## H-transfer step from adsorbed NH3 to the Co(0001) surface, NH3* → NH2* + H*
rev-vdW-DF2 results
N–H distance in the transition state, breaking bond: 1.46 Å
modulus of the imaginary harmonic frequency of the transition structure on a rigid slab: 1121 cm-1
net QTAIM charge on the adsorbate in the transition state: -0.19 e
zero-point energy correction to the forward activation energy: -0.18 eV

## RuAl (Pm-3m), free-standing 1.9 nm thick (110) film, 9 atomic layers, with 7.9 F atoms/nm² adsorbed in an ordered layer on the top face
RPBE on rescaled r²SCAN geometries results
electronic density of states D(E_F) per atom of the conducting material: 0.920 states/(eV atom)

## amorphous Al2O3 with 7.2 OH/nm², reaction HexSH → C6H13S* + H* (by S-H scission; HexSH = hexanethiol), 1.11 nm² cell
HSE06-D3(BJ)//r²SCAN+rVV10 results
remark: r2SCAN+rVV10 missed its lab check on barriers; one patch of a glass that a learned potential made; the slab has a lower form
saddle-point energy relative to the isolated reactants: -0.46 eV

## the reaction Mo(NH3)F4* → MoF4* + NH3* on Mo/N-terminated β-Mo2N(001)
rev-vdW-DF2 results
remark: this method missed its lab check; the barrier may be too low, as DFT didn't follow the whole path
barrier height from the adsorbed reactant to the transition state: 0.97 eV

## low-density a-InGaZnO4 (ρ = 4.75 g/cm³), O atom (bonded to 2 In and 2 Zn; 2.64 Å from the defect) at an O vacancy holding one H (charge +1; as H on metal; the missing O was bonded to 3 In; nearest metals In at 1.9 Å, In at 2.1 Å, In at 2.1 Å, Zn at 3.2 Å and Zn at 3.4 Å)
r²SCAN results
remark: such values missed their lab check; a learned potential made the glass
¹⁷O quadrupolar coupling constant C_Q: -1.23 MHz
EFG asymmetry parameter η: 0.49

## α-cristobalite SiO2 cut along the (101) plane and hydroxylated to 4.9 Q³ Si–OH groups per nm², etch step (*CH2)(*O)2SiF + HF(g) + NH3(g) → (*CH2)(*O)SiF2 + *OH + NH3(g) (HF breaking the Si-O back bond, with NH3 as the proton's relay; CH2 in place of one of the site's O neighbours), 1.63 nm² cell
rev-vdW-DF2//r²SCAN+rVV10 results
remark: not checked against measurements; a better way to the gas may need less
desorption energy of the gas-phase product: 0.62 eV

## bare C54-TiSi2(001), reaction Mo(NMe2)4 → C8H23MoN4* + H* (by C-H scission; Mo(NMe2)4 = tetrakis(dimethylamido)molybdenum), 1.57 nm² cell
optB88-vdW//r²SCAN+rVV10 results
remark: r2SCAN+rVV10 missed its lab check on barriers; other bonds change too; the slab has a lower form
barrier height measured from the adsorbed state: 0.75 eV
saddle-point energy relative to the isolated reactants: -3.50 eV

## monoclinic ZrO2, Bi-on-Zr substitution
r²SCAN with HSE06 band edges results
remark: such peaks were too low in GaN; this method missed its lab check on levels
PL peak position for radiative electron capture by the +1 charge state: 2.25 eV